{"compound": "hydroxylated α-Al2O3(0001) slab carrying 15.3 bridging OH groups per square nanometer of surface", "system": "Ga atom (bonded to 3 F, and to O of the surface) of intact adsorbed GaF3, coverage = 0.73/nm2", "method": "r²SCAN+rVV10", "shortest bond length Ga-F [Å]": 1.76, "longest bond length Ga-F [Å]": 1.78, "bond length Ga-O (to the surface) [Å]": 1.88, "height above the adsorbate-free surface's top heavy atom [Å]": 1.9}